| crystal | symmetry | case | functional | remark | result |
|---|---|---|---|---|---|
| Fe1 Li3 Nb3 Os2 Sn3 | Imm2 | - | HSE06 | - | mass per unit volume 9.995 g/cm^3; average distance from each atom to its closest neighbor 2.660 Å; a-axis lattice constant 4.404 Å; lattice constant b 13.20 Å; c 6.242 Å; mean nearest-neighbour (NN) distance of iron for a coordination number of 8 2.648 Å |
| Cd2 Mg1 S1 Se3 Zn1 | Pm | - | PBEsol | doubtful | ε_s 9.9 |
| In3 Te8 Y3 Zr1 | R-3m | - | rMS-RPBEl | - | volume per atom 35.4 A^3/atom |
| Ti2W2N3 | I4/mmm | - | vdW-DF-cx | - | electronic density of states near the Fermi level (within about 0.2 eV) 0.348 states/eV per atom |
| L12 Ag3Mg | Pm-3m | - | r2SCAN+D3(BJ) | - | calculated electronic band gap 0.00 eV |
| Br1 H3 S1 | R3m | +3% uniaxial strain along [1-100] | rVV10 | - | volume per atom 15.3 A^3/atom |
| As3 Ga4 In1 P2 | R3m | +2.4% biaxial strain in the (0001) plane | HSE06 | - | a-axis lattice constant 4.114 Å; c 48.77 Å; mass per unit volume 4.742 g/cm^3; average distance from each atom to its closest neighbor 2.436 Å; shortest As nearest-neighbour distance 2.462 Å; distance from arsenic to the furthest atom in its first coordination sphere 2.642 Å |
| Cr1 Cu5 | P4/mmm | - | r2SCAN | not the ground state; doubtful | lowest zone-centre optic mode frequency (negative when imaginary) 90.47 1/cm |
| Ba2 Nb1 O4 | I4/mmm | - | MACE-MPA-0 (machine-learned potential) | - | ΔH_f -2.84 eV per atom |
| C1 Si1 Sn2 | C2 | - | HSE06 | - | electronic density of states near the Fermi level (within about 0.2 eV) 0.225 states/eV per atom |
| Be1 Mn2 O3 | Imm2 | - | PET-OMat-S (machine-learned potential) | not the ground state | isotropic shear modulus μ (Hill approximation) 42.58 GPa; VRH Young's modulus 114.4 GPa; ν (Hill average) 0.343; polycrystalline longitudinal elastic wave velocity v_l 6.631 km/s; polycrystalline transverse sound velocity 3.239 km/s; θ_D from the mean sound velocity 481.6 K |
| I1 Mg1 Sb1 Se2 | C2/m | - | PBEsol | - | lowest zone-centre optic mode frequency (negative when imaginary) 40.32 1/cm; ε_∞ (isotropic average) 9.811; directionally averaged long-wavelength refractive index 3.132 |
| I4 Li1 Rb2 Tl1 | P2/m | - | PBEsol | - | ΔH_f -1.31 eV per atom |
| KLaSn2O6 | Imm2 | - | HSE06 | - | volume per atom 13.2 A^3/atom |
| Ir1 Ni1 Pt1 Zr1 | Pmmm | - | r2SCAN | - | mass per unit volume 14.88 g/cm^3; average distance from each atom to its closest neighbor 2.731 Å; a-axis lattice constant 3.839 Å; lattice constant b 3.887 Å; average distance from the Zr site to its 12 nearest neighbors 2.768 Å |
| Mo1 V1 | Fd-3m | - | r2SCAN | - | electronic density of states near the Fermi level (within about 0.2 eV) 0.841 states/eV per atom; Fermi velocity averaged over the Fermi surface 5.330 10⁵ m/s; Drude plasma energy ħω_p averaged over directions 7.225 eV; directionally averaged resistivity–mean free path product 6.380 10⁻¹⁶ Ω m² |